{"formula": "cubic Al2Ca", "sg": "Fd-3m", "case": "Ca–vacancy pair on the Al sublattice", "xc": "PBEsol + transition-state theory with r²SCAN vibrations", "remark": "the same calculation in r2SCAN missed its lab check on diffusion in compounds", "log10 Dd (Dd in cm²/s, diffusivity of the defect itself, T = 300 °C)": -12.4}
{"formula": "N_O in amorphous In-Ga-Zn-O (In:Ga:Zn = 3:1:1)", "case": "oxygen site, original nearest neighbors: Ga 1.87 Å, In 2.18 Å, In 2.25 Å, In 2.30 Å", "xc": "HSE06", "remark": "a learned potential made the glass; not checked against measurements, and a related check on crystals missed; a single hole may be bound too weakly; one site in one model", "effective correlation energy U [eV]": -0.12}
{"formula": "reaction Ta(N(CH3)2)2* + H* → Ta(N(CH3)2)* + HN(CH3)2* on Si-terminated TaSi2(10-12)", "xc": "optB88-vdW//rev-vdW-DF2", "remark": "the same calculation in rev-vdW-DF2 missed its lab check", "ETS − EIS, with the reactants adsorbed separately as the initial state [eV]": 1.25}
{"formula": "reaction GeH2(GeH3)⁺(g) → GeH2(g) + GeH3⁺(g)", "xc": "ωB97M-V//ωB97X-D3(BJ)", "remark": "not checked against measurements", "dissociation energy at 0 K [eV]": 2.34}
{"formula": "amorphous Al2O3 with 7.2 OH per nm²", "case": "bis(tert-butylimido)bis(dimethylamido)molybdenum adsorbed on a full inhibitor layer of bis(dimethylamino)dimethylsilane (bound by SiMe2(NMe2)2 + H* → SiC4H12N* + C2H7N; 1.8 per nm²), 1.11 nm² cell, gas at 10 Pa", "xc": "transition-state theory on rev-vdW-DF2//r²SCAN+rVV10", "remark": "not checked against measurements; crowded by its periodic images; one patch of a glass that a learned potential made; the slab has a lower form; with estimated vibrations", "log10(θ) at adsorption-desorption equilibrium for the intact molecule, 250 °C, reactions ignored": -11.2}
{"formula": "CH3N(a) → CH3(a) + N(a) on the W(110) facet", "xc": "r²SCAN+rVV10//rev-vdW-DF2", "remark": "the same calculation in rev-vdW-DF2 missed its lab check", "forward barrier Ea,fwd, referenced to the adsorbed reactant [eV]": 1.67}
{"formula": "rutile-structured TiO2 with Ti-site Zr substitution (1 in 8 f.u.)", "case": "pseudomorphic (101) film on RuO2, P1 symmetry, referred to the ideal rutile axes", "xc": "LDA", "remark": "not checked against measurements; for one orientation of the dopants", "lattice parameter a [Å]": 4.595, "b-axis lattice constant [Å]": 4.430, "c [Å]": 2.976, "cell volume divided by the number of formula units [Å3]": 30.27, "maximum angular distortion of the unit cell from 90° [deg]": 1.8}
{"formula": "(111) surface of silicon with one F atop every top-layer Si atom", "case": "etch step (*Si)SiF3 → *SiF + SiF2(g) (SiF2 leaving; once the site has reacted with 2 F2), 1.15 nm² supercell", "xc": "r²SCAN+rVV10", "remark": "this method missed its lab check on desorption; an adsorbed atom starts beneath the surface", "energy change of reaction through to fully separated products [eV]": 2.04, "product desorption energy [eV]": 0.43}